1. InAs0.75P0.25/In0.8125Al0.0625Ga0.125As on InAs0.625P0.375(001): HSE06+SOC conduction-band offset (second layer minus the first layer) -0.0268 eV, valence-band offset (first layer minus the second layer) -0.0366 eV, theoretical energy gap of the first layer 0.547 eV, theoretical energy gap of the second layer 0.484 eV
2. tungsten disilicide contact to cadmium selenide (000-1): r²SCAN interfacial energy 1.88 J/m2